Simulation summary

| formula | theory | nearest-neighbour Cl_ads–Rh_surf distance [angstrom] | nearest-neighbour B_ads–Rh_surf distance [angstrom] | Cl–B bond length in the adsorbate [angstrom] |
|---|---|---|---|---|
| BCl3 adsorbate on Rh(111) | rev-vdW-DF2 | 2.56 | 2.04 | 1.89 |